ordered Sn0.75Ge0.25O2 (Pmmm, #47), -0.5% isotropic strain within the (001) plane by DFT (LDA) → computed band gap 0.54 eV
As4CsFe4Sr (C2/m, #12) by SevenNet-l3i5 (machine-learned potential) → min. optical phonon freq. at Γ (imag. as negative) 53.88 1/cm